Relaxed structures from a DFT study of Cd on Si's site at the 90° Shockley partial in Si (Fd-3m)

They can include metastable forms and reference structures, such as a clean host or a free molecule. Learned potentials proposed many of the starting structures, and made any amorphous part.

The defect in the dipole's cell (CdSi575, charge +2), relaxed in r2SCAN:
576
Lattice="18.8602 -18.9094 0.0129 21.0645 18.9094 -0.0214 0 0 15.3992" pbc="T T T"
Si 19.639 -16.15 0.019
Si 21.831 -15.354 0.02
Si 15.068 -12.995 0.012
Si 21.731 -12.996 0.012
Si 17.289 -12.203 0.016
Si 23.918 -12.174 0.01
Si 10.55 -9.871 0.016
Si 17.257 -9.836 0.011
Si 23.883 -9.833 0.005
Si 19.483 -9.054 0.009
Si 19.514 -6.691 0.01
Si 28.3 -5.99 0.013
Si 8.261 -5.889 0.01
Si 15.066 -5.898 0.004
Si 21.742 -5.904 0.005
Si 28.304 -3.661 0.011
Si 34.77 -3.588 -0.003
Si 15.164 -3.532 0.004
Si 21.85 -3.542 0.007
Si 3.682 -2.761 0.021
Si 17.437 -2.757 0.003
Si 24.086 -2.757 -0.004
Si 17.74 -0.407 0.013
Si 1.09 0.397 0.032
Si 19.979 0.395 -0.006
Si 20.263 2.748 0.005
Si 34.01 2.714 0.01
Si 7.342 2.788 0.001
Si 13.746 2.894 0.016
Si 29.353 3.394 0.029
Si 22.514 3.538 0.004
Si 36.225 3.549 -0.002
Si 15.954 3.607 0.005
Si 29.374 5.806 0.02
Si 16.015 5.944 0.008
Si 22.622 5.899 0.004
Si 31.614 6.636 0
Si 18.225 6.713 0.002
Si 24.867 6.67 0.006
Si 24.896 9.04 0.003
Si 11.64 9.069 -0.012
Si 18.245 9.062 0.005
Si 13.843 9.842 0.022
Si 20.455 9.849 -0.002
Si 27.131 9.822 0.013
Si 13.813 12.18 0.049
Si 20.42 12.208 -0.002
Si 27.105 12.199 0.001
Si 16.003 12.977 -0.005
Si 22.632 12.991 -0.004
Si 22.534 15.352 -0.005
Si 18.089 16.142 -0.005
Si 30.462 -2.92 0.08
Si 3.352 -0.401 0.083
Si 7.633 0.424 0.073
Si 13.349 0.612 0.262
Cd 31.073 -0.461 0.545
Si 11.136 0.614 1.255
Si 11.718 -3.429 1.806
Si 10.58 2.866 1.759
Si 16.321 -16.138 1.941
Si 18.526 -15.344 1.944
Si 18.42 -12.986 1.938
Si 25.024 -12.96 1.921
Si 13.9 -12.253 1.939
Si 20.628 -12.2 1.935
Si 13.891 -9.862 1.929
Si 20.591 -9.842 1.932
Si 27.186 -9.816 1.905
Si 16.13 -9.062 1.938
Si 29.407 -9.086 1.925
Si 9.432 -9.047 1.941
Si 22.799 -9.047 1.932
Si 29.4 -6.761 1.931
Si 16.162 -6.686 1.94
Si 22.826 -6.695 1.931
Si 9.435 -6.642 1.929
Si 18.408 -5.908 1.935
Si 25.041 -5.919 1.923
Si 11.685 -5.828 1.868
Si 25.125 -3.566 1.929
Si 4.834 -3.539 1.949
Si 18.513 -3.543 1.939
Si 20.763 -2.754 1.927
Si 33.715 -2.809 1.946
Si 14.054 -2.703 1.907
Si 27.696 -0.472 1.893
Si 33.402 -0.494 1.852
Si 21.052 -0.401 1.911
Si 23.329 0.381 1.859
Si 37.71 0.412 1.916
Si 23.628 2.733 1.917
Si 4.078 2.758 1.934
Si 16.967 2.756 1.935
Si 32.761 3.386 1.94
Si 19.193 3.545 1.93
Si 25.924 3.477 1.912
Si 6.232 3.605 1.905
Si 12.714 3.731 1.919
Si 32.726 5.801 1.926
Si 19.298 5.903 1.928
Si 25.995 5.857 1.919
Si 12.734 6.038 1.928
Si 14.948 6.745 1.931
Si 21.522 6.694 1.925
Si 8.344 6.768 1.862
Si 28.27 9.02 1.934
Si 14.949 9.075 1.94
Si 21.556 9.057 1.926
Si 23.782 9.84 1.924
Si 17.148 9.858 1.926
Si 17.108 12.205 1.923
Si 23.757 12.208 1.923
Si 19.307 12.992 1.922
Si 25.981 13.002 1.925
Si 19.201 15.345 1.916
Si 21.395 16.144 1.916
Si 21.082 18.504 1.923
Si 31.584 -5.947 1.998
Si 31.518 -3.597 2.042
Si 27.344 -2.818 1.955
Si 7.06 -2.711 1.956
Si 14.528 -0.375 2.008
Si 4.483 0.41 2.001
Si 16.745 0.4 1.959
Si 30.433 2.61 2.018
Si 28.256 6.617 1.951
Si 6.794 -0.345 2.107
Si 29.831 0.331 2.593
Si 11.235 -0.345 3.461
Si 9.473 3.681 3.694
Si 26.087 -9.072 3.837
Si 12.774 -9.034 3.846
Si 26.088 -6.743 3.849
Si 12.789 -6.635 3.824
Si 24.064 -2.766 3.847
Si 10.659 -2.652 3.753
Si 24.309 -0.414 3.817
Si 36.637 -0.404 3.825
Si 26.542 0.343 3.771
Si 1.104 0.404 3.849
Si 34.368 0.393 3.782
Si 13.686 2.782 3.825
Si 22.524 3.535 3.839
Si 36.232 3.553 3.844
Si 22.632 5.901 3.844
Si 9.45 6.006 3.763
Si 18.207 6.691 3.849
Si 24.879 6.676 3.838
Si 11.644 6.773 3.849
Si 18.235 9.045 3.846
Si 24.913 9.054 3.843
Si 20.445 9.837 3.849
Si 27.152 9.852 3.849
Si 20.412 12.197 3.846
Si 27.149 12.246 3.844
Si 22.622 12.982 3.845
Si 22.516 15.342 3.84
Si 18.1 16.149 3.84
Si 19.646 -16.145 3.869
Si 21.837 -15.346 3.869
Si 15.072 -12.995 3.861
Si 21.731 -12.993 3.861
Si 17.294 -12.206 3.862
Si 23.926 -12.198 3.856
Si 10.546 -9.873 3.863
Si 23.886 -9.852 3.853
Si 17.261 -9.842 3.858
Si 19.484 -9.059 3.856
Si 19.515 -6.698 3.855
Si 28.306 -6.04 3.855
Si 15.049 -5.872 3.862
Si 21.737 -5.907 3.853
Si 8.323 -5.809 3.862
Si 28.316 -3.732 3.873
Si 34.792 -3.595 3.873
Si 15.123 -3.495 3.868
Si 21.839 -3.55 3.851
Si 8.312 -3.394 3.853
Si 3.658 -2.77 3.863
Si 17.414 -2.744 3.863
Si 3.336 -0.408 3.87
Si 17.721 -0.394 3.919
Si 13.431 0.424 3.9
Si 19.991 0.394 3.865
Si 20.273 2.748 3.852
Si 26.994 2.678 3.872
Si 34.012 2.738 3.855
Si 7.298 2.889 3.855
Si 15.901 3.555 3.853
Si 29.363 5.808 3.903
Si 15.991 5.909 3.855
Si 31.611 6.631 3.855
Si 11.636 9.094 3.856
Si 13.849 9.836 3.865
Si 13.829 12.165 3.887
Si 16.015 12.971 3.858
Si 30.443 -2.845 4.024
Si 29.332 3.392 3.965
Si 7.707 0.599 4.121
Si 29.865 -0.633 4.717
Si 9.91 0.603 5.123
Si 27.634 -0.629 5.582
Si 10.449 2.848 5.627
Si 11.708 -3.438 5.738
Si 33.442 -0.426 5.747
Si 37.741 0.406 5.741
Si 8.358 6.746 5.713
Si 16.31 -16.148 5.795
Si 18.519 -15.354 5.796
Si 18.412 -12.994 5.791
Si 25.022 -12.947 5.794
Si 13.942 -12.202 5.785
Si 20.622 -12.21 5.788
Si 20.582 -9.852 5.785
Si 13.912 -9.828 5.771
Si 27.192 -9.83 5.758
Si 9.428 -9.051 5.788
Si 22.789 -9.065 5.777
Si 29.4 -9.066 5.791
Si 16.147 -9.047 5.781
Si 9.433 -6.65 5.785
Si 16.175 -6.68 5.777
Si 22.806 -6.718 5.78
Si 29.396 -6.744 5.8
Si 25.016 -5.954 5.774
Si 31.601 -5.993 5.831
Si 18.417 -5.906 5.779
Si 11.679 -5.835 5.762
Si 4.818 -3.555 5.779
Si 25.066 -3.62 5.781
Si 18.524 -3.546 5.778
Si 27.271 -2.915 5.779
Si 20.771 -2.752 5.775
Si 33.706 -2.788 5.79
Si 7.03 -2.713 5.769
Si 14.014 -2.697 5.816
Si 21.06 -0.401 5.783
Si 4.325 0.404 5.821
Si 16.587 0.406 5.843
Si 23.297 0.4 5.757
Si 16.954 2.75 5.781
Si 4.081 2.77 5.782
Si 23.6 2.75 5.776
Si 19.188 3.538 5.772
Si 25.875 3.518 5.771
Si 32.866 3.523 5.8
Si 6.241 3.626 5.799
Si 12.661 3.583 5.752
Si 12.704 5.928 5.76
Si 19.295 5.9 5.773
Si 25.975 5.886 5.773
Si 32.784 5.891 5.781
Si 14.914 6.702 5.777
Si 21.524 6.685 5.769
Si 28.23 6.653 5.798
Si 14.933 9.045 5.787
Si 21.556 9.048 5.771
Si 28.259 9.043 5.78
Si 17.143 9.822 5.772
Si 23.783 9.828 5.769
Si 17.117 12.166 5.768
Si 23.752 12.196 5.766
Si 19.308 12.987 5.771
Si 25.975 12.989 5.767
Si 19.209 15.345 5.765
Si 21.406 16.143 5.768
Si 21.13 18.51 5.76
Si 31.576 -3.669 5.883
Si 6.531 -0.378 5.881
Si 14.265 -0.336 5.945
Si 30.644 2.684 5.891
Si 31.273 0.393 6.232
Si 9.814 -0.377 7.309
Si 10.409 -2.684 7.596
Si 24.413 -0.409 7.643
Si 26.711 0.339 7.553
Si 34.527 0.37 7.639
Si 9.468 3.671 7.586
Si 9.441 5.994 7.639
Si 19.649 -16.148 7.721
Si 21.839 -15.35 7.72
Si 15.07 -12.993 7.716
Si 21.738 -12.99 7.713
Si 17.292 -12.202 7.716
Si 23.925 -12.164 7.71
Si 10.547 -9.863 7.717
Si 17.257 -9.836 7.711
Si 23.895 -9.82 7.706
Si 12.782 -9.052 7.697
Si 19.482 -9.054 7.709
Si 26.105 -9.041 7.682
Si 12.811 -6.667 7.674
Si 19.51 -6.692 7.71
Si 26.123 -6.701 7.698
Si 8.26 -5.887 7.708
Si 15.065 -5.897 7.704
Si 21.736 -5.905 7.705
Si 28.338 -5.935 7.718
Si 28.382 -3.589 7.729
Si 34.807 -3.63 7.689
Si 8.184 -3.514 7.698
Si 15.163 -3.53 7.703
Si 21.837 -3.544 7.708
Si 3.684 -2.764 7.72
Si 17.434 -2.756 7.702
Si 24.068 -2.756 7.698
Si 17.738 -0.405 7.711
Si 36.739 -0.408 7.679
Si 1.112 0.399 7.738
Si 19.976 0.398 7.691
Si 20.259 2.75 7.703
Si 27.015 2.695 7.666
Si 34.02 2.707 7.724
Si 7.342 2.786 7.7
Si 13.747 2.893 7.714
Si 29.327 3.437 7.735
Si 22.508 3.541 7.7
Si 15.955 3.607 7.703
Si 36.232 3.551 7.709
Si 29.359 5.832 7.715
Si 16.016 5.943 7.703
Si 22.618 5.902 7.701
Si 31.607 6.647 7.702
Si 11.647 6.738 7.679
Si 18.227 6.711 7.7
Si 24.863 6.672 7.701
Si 24.894 9.042 7.7
Si 11.642 9.06 7.687
Si 18.247 9.06 7.701
Si 13.849 9.826 7.715
Si 20.458 9.845 7.697
Si 27.128 9.825 7.706
Si 13.827 12.159 7.744
Si 20.423 12.203 7.695
Si 27.103 12.202 7.698
Si 16.023 12.944 7.687
Si 22.635 12.988 7.695
Si 22.535 15.349 7.694
Si 18.109 16.135 7.692
Si 30.596 -2.845 7.842
Si 3.365 -0.402 7.783
Si 7.631 0.423 7.773
Si 13.352 0.611 7.961
Si 31.161 -0.609 8.382
Si 11.138 0.612 8.954
Si 33.355 -0.607 9.401
Si 11.718 -3.426 9.506
Si 10.581 2.863 9.458
Si 16.331 -16.143 9.644
Si 18.533 -15.344 9.644
Si 18.422 -12.986 9.638
Si 25.023 -12.963 9.621
Si 13.894 -12.254 9.638
Si 20.63 -12.2 9.635
Si 13.889 -9.862 9.629
Si 20.592 -9.842 9.631
Si 27.184 -9.824 9.604
Si 16.127 -9.064 9.637
Si 29.403 -9.101 9.621
Si 9.43 -9.04 9.642
Si 22.8 -9.046 9.63
Si 29.396 -6.782 9.627
Si 16.159 -6.687 9.639
Si 22.825 -6.694 9.629
Si 9.435 -6.637 9.63
Si 18.404 -5.909 9.635
Si 25.039 -5.914 9.619
Si 11.686 -5.824 9.569
Si 25.126 -3.561 9.622
Si 18.507 -3.544 9.639
Si 33.75 -2.9 9.633
Si 20.755 -2.752 9.628
Si 27.34 -2.79 9.646
Si 14.055 -2.701 9.608
Si 21.034 -0.399 9.617
Si 27.576 -0.433 9.565
Si 23.299 0.391 9.57
Si 37.743 0.409 9.616
Si 23.616 2.741 9.617
Si 4.08 2.757 9.635
Si 16.968 2.758 9.635
Si 32.731 3.384 9.633
Si 19.194 3.546 9.633
Si 25.908 3.491 9.613
Si 6.233 3.603 9.604
Si 12.715 3.727 9.618
Si 32.719 5.8 9.621
Si 19.298 5.905 9.629
Si 25.987 5.869 9.619
Si 12.736 6.034 9.627
Si 28.245 6.641 9.647
Si 14.951 6.739 9.629
Si 21.523 6.693 9.627
Si 8.343 6.762 9.56
Si 28.265 9.036 9.631
Si 14.954 9.066 9.638
Si 21.556 9.056 9.627
Si 17.154 9.849 9.627
Si 23.783 9.838 9.626
Si 17.116 12.194 9.628
Si 23.756 12.206 9.625
Si 19.313 12.986 9.622
Si 25.981 13 9.627
Si 19.208 15.338 9.618
Si 21.4 16.14 9.618
Si 21.103 18.502 9.624
Si 31.592 -6.018 9.704
Si 4.833 -3.541 9.65
Si 7.059 -2.712 9.657
Si 14.532 -0.373 9.709
Si 4.485 0.409 9.707
Si 16.75 0.402 9.662
Si 30.376 2.649 9.714
Si 31.575 -3.697 9.763
Si 6.795 -0.346 9.809
Si 29.764 0.346 9.956
Si 11.236 -0.344 11.161
Si 34.321 0.348 11.379
Si 9.474 3.678 11.394
Si 26.084 -9.075 11.534
Si 12.774 -9.031 11.545
Si 26.084 -6.747 11.544
Si 12.79 -6.632 11.524
Si 28.298 -6.045 11.542
Si 28.319 -3.738 11.548
Si 21.837 -3.549 11.547
Si 24.059 -2.76 11.538
Si 10.659 -2.651 11.454
Si 24.294 -0.404 11.523
Si 36.608 -0.413 11.479
Si 26.514 0.363 11.478
Si 33.995 2.705 11.527
Si 13.686 2.782 11.527
Si 22.526 3.537 11.547
Si 36.216 3.537 11.534
Si 22.631 5.902 11.549
Si 9.45 6.003 11.462
Si 24.879 6.677 11.546
Si 11.644 6.768 11.548
Si 24.912 9.055 11.547
Si 27.148 12.246 11.548
Si 22.622 12.981 11.548
Si 22.515 15.341 11.545
Si 18.104 16.144 11.541
Si 19.648 -16.147 11.57
Si 21.838 -15.347 11.569
Si 15.065 -13.007 11.556
Si 21.73 -12.994 11.561
Si 17.287 -12.213 11.559
Si 23.925 -12.199 11.554
Si 10.547 -9.87 11.561
Si 23.884 -9.854 11.552
Si 17.258 -9.847 11.557
Si 19.481 -9.062 11.555
Si 19.513 -6.7 11.554
Si 15.05 -5.871 11.562
Si 21.735 -5.907 11.55
Si 8.323 -5.809 11.564
Si 34.805 -3.61 11.589
Si 15.123 -3.494 11.57
Si 8.311 -3.394 11.555
Si 3.657 -2.771 11.567
Si 17.415 -2.743 11.566
Si 3.335 -0.41 11.577
Si 17.723 -0.393 11.625
Si 1.102 0.401 11.559
Si 13.432 0.425 11.601
Si 19.995 0.395 11.579
Si 20.275 2.749 11.556
Si 26.986 2.698 11.569
Si 7.299 2.888 11.556
Si 29.31 3.453 11.644
Si 15.902 3.556 11.555
Si 29.35 5.84 11.598
Si 15.992 5.91 11.558
Si 31.607 6.637 11.552
Si 18.207 6.692 11.553
Si 18.234 9.046 11.554
Si 11.636 9.088 11.553
Si 13.856 9.813 11.569
Si 20.446 9.837 11.552
Si 27.152 9.853 11.555
Si 13.838 12.134 11.595
Si 20.411 12.196 11.551
Si 16.017 12.958 11.561
Si 30.457 -2.879 11.679
Si 7.707 0.598 11.823
Si 29.897 -0.622 12.116
Si 9.911 0.603 12.824
Si 27.718 -0.624 13.212
Si 10.449 2.849 13.328
Si 11.708 -3.438 13.438
Si 27.276 -2.904 13.446
Si 33.442 -0.413 13.383
Si 37.687 0.395 13.423
Si 8.357 6.743 13.41
Si 16.3 -16.153 13.485
Si 18.51 -15.359 13.491
Si 18.407 -12.998 13.488
Si 25.021 -12.948 13.493
Si 13.94 -12.205 13.48
Si 20.618 -12.213 13.486
Si 20.579 -9.854 13.483
Si 13.913 -9.829 13.468
Si 27.189 -9.833 13.455
Si 9.43 -9.053 13.489
Si 22.786 -9.066 13.475
Si 29.397 -9.069 13.485
Si 16.147 -9.048 13.48
Si 9.434 -6.651 13.485
Si 16.176 -6.681 13.477
Si 22.804 -6.718 13.476
Si 29.389 -6.746 13.49
Si 25.013 -5.951 13.466
Si 31.596 -6.001 13.522
Si 18.419 -5.906 13.479
Si 11.679 -5.835 13.462
Si 4.818 -3.555 13.482
Si 25.07 -3.613 13.465
Si 18.528 -3.546 13.479
Si 20.777 -2.752 13.478
Si 33.674 -2.78 13.478
Si 7.03 -2.713 13.471
Si 14.014 -2.697 13.517
Si 21.075 -0.402 13.495
Si 4.323 0.404 13.525
Si 16.586 0.407 13.546
Si 23.32 0.396 13.482
Si 23.609 2.748 13.481
Si 30.624 2.705 13.524
Si 4.08 2.769 13.483
Si 16.955 2.75 13.484
Si 19.189 3.539 13.475
Si 25.884 3.516 13.482
Si 32.858 3.51 13.478
Si 6.241 3.624 13.499
Si 12.661 3.585 13.453
Si 12.703 5.93 13.462
Si 19.296 5.9 13.477
Si 25.979 5.884 13.481
Si 32.785 5.883 13.472
Si 14.915 6.702 13.483
Si 21.525 6.685 13.473
Si 28.234 6.653 13.509
Si 14.932 9.043 13.498
Si 21.556 9.048 13.474
Si 28.261 9.041 13.488
Si 17.139 9.829 13.48
Si 23.783 9.829 13.473
Si 17.109 12.175 13.482
Si 23.752 12.196 13.47
Si 19.302 12.99 13.474
Si 25.975 12.988 13.47
Si 19.204 15.349 13.472
Si 21.4 16.145 13.472
Si 21.095 18.508 13.458
Si 31.544 -3.676 13.57
Si 6.53 -0.378 13.584
Si 14.265 -0.336 13.647
Si 31.272 0.426 13.604
Si 9.815 -0.377 15.009
Si 26.832 0.311 15.25
Si 10.409 -2.685 15.296
Si 24.488 -0.419 15.347
Si 34.455 0.374 15.346
Si 9.468 3.674 15.286
Si 9.441 5.998 15.34
Si 12.783 -9.055 15.396
Si 26.09 -9.064 15.38
Si 12.812 -6.67 15.373
Si 26.093 -6.731 15.393
Si 8.185 -3.515 15.398
Si 36.689 -0.409 15.381
Si 27.041 2.675 15.369
Si 11.645 6.745 15.38
